| Compound | System | Functional | Remark | Initial-state component of the tin 3d XPS chemical shift, referenced to the defect-free host [eV] |
|---|---|---|---|---|
| α-tin monoxide | oxygen divacancy, charge +2, atom: Sn with 2 O at 2.18 to 2.20 Å, 2.1 Å from the defect | r2SCAN ΔSCF | such values missed their lab check, which had only other elements | 0.24 |